r2SCAN+U predicts that Ba$_{3}$FeIr$_{2}$O$_{9}$ in P6$_{3}$/mmc, hexagonal has an average phonon frequency of 289 1/cm, a Debye temperature Θ$_{D}$ based on the mean phonon frequency ⟨ω⟩ of 554 K, a widest phononic band gap of 84 1/cm, a vibrational zero-point energy of 53.7 meV per atom and a heat capacity per unit mass at constant volume and 298 K of 0.311 J/(g K).

DFT (r2SCAN) predicts that Cu$_{3}$MnSe$_{2}$S$_{2}$ in C2, monoclinic has an average vibrational frequency of the copper atoms of 133 1/cm, an average vibrational frequency of the manganese atoms of 187 1/cm, an average vibrational frequency of the selenium atoms of 143 1/cm and an average vibrational frequency of the sulfur atoms of 248 1/cm.

DFT (r2SCAN) predicts that NaGaH$_{4}$ in Cmcm, orthorhombic has an average vibrational frequency of the sodium atoms of 126 1/cm, an average vibrational frequency of the gallium atoms of 125 1/cm and an average vibrational frequency of the hydrogen atoms of 1014 1/cm.

r2SCAN+U gives Cr3BO6 in Pnma an average vibrational frequency of the chromium atoms of 323 1/cm, an average vibrational frequency of the boron atoms of 800 1/cm and an average vibrational frequency of the oxygen atoms of 534 1/cm.

r2SCAN+rVV10 predicts that monoclinic Fe$_{3}$Se$_{4}$ in C2/m, monoclinic has an average phonon frequency of 140 1/cm, a Debye temperature Θ$_{D}$ based on the mean phonon frequency ⟨ω⟩ of 269 K, a widest phononic band gap of 0 1/cm, a vibrational zero-point energy of 26.1 meV per atom and a heat capacity per unit mass at constant volume and 298 K of 0.346 J/(g K).

r2SCAN+rVV10 gives vacancy-ordered double perovskite Rb$_{2}$PdCl$_{6}$ an average vibrational frequency of the rubidium atoms of 71 1/cm, an average vibrational frequency of the palladium atoms of 208 1/cm and an average vibrational frequency of the chlorine atoms of 176 1/cm.

r2SCAN+U predicts that Ca2CrNbO6 in P21/c has an average vibrational frequency of the calcium atoms of 208 1/cm, an average vibrational frequency of the chromium atoms of 319 1/cm, an average vibrational frequency of the niobium atoms of 261 1/cm and an average vibrational frequency of the oxygen atoms of 429 1/cm.

r2SCAN+rVV10 gives AgCu$_{2}$AsTe$_{4}$ in I$\bar{4}$2m, tetragonal an average phonon frequency of 119 1/cm, a Debye temperature Θ$_{D}$ based on the mean phonon frequency ⟨ω⟩ of 227 K, a widest phononic band gap of 0 1/cm, a vibrational zero-point energy of 22.0 meV per atom and a heat capacity per unit mass at constant volume and 298 K of 0.235 J/(g K).

r2SCAN+U gives YCrTeO6 in P-31c an average vibrational frequency of the yttrium atoms of 170 1/cm, an average vibrational frequency of the chromium atoms of 332 1/cm, an average vibrational frequency of the tellurium atoms of 262 1/cm and an average vibrational frequency of the oxygen atoms of 471 1/cm.

DFT (r2SCAN) gives Ca$_{2}$ScTaO$_{6}$ in P2$_{1}$/c, monoclinic an average vibrational frequency of the calcium atoms of 209 1/cm, an average vibrational frequency of the scandium atoms of 295 1/cm, an average vibrational frequency of the tantalum atoms of 179 1/cm and an average vibrational frequency of the oxygen atoms of 418 1/cm.

DFT (r2SCAN) gives Sc$_{4}$Co$_{7}$Ge$_{6}$ in Im$\bar{3}$m, cubic an average phonon frequency of 205 1/cm, a Debye temperature Θ$_{D}$ based on the mean phonon frequency ⟨ω⟩ of 393 K, a widest phononic band gap of 0 1/cm, a vibrational zero-point energy of 38.1 meV per atom and a heat capacity per unit mass at constant volume and 298 K of 0.378 J/(g K).

DFT (r2SCAN) gives Ba$_{2}$CaWO$_{6}$ in I4/m, tetragonal an average vibrational frequency of the barium atoms of 92 1/cm, an average vibrational frequency of the calcium atoms of 265 1/cm, an average vibrational frequency of the tungsten atoms of 190 1/cm and an average vibrational frequency of the oxygen atoms of 386 1/cm.